Within r²SCAN+D3(BJ), trigonal YBr (yttrium monobromide) (space group No. 164) is found to have a DOS near EF (about ±0.4 eV) of 0.982 states/eV per atom.
Al4HfZrC5 (space group Cm) was studied in AM05, where its DOS near EF (about ±0.4 eV) equals 0.158 states/eV per atom.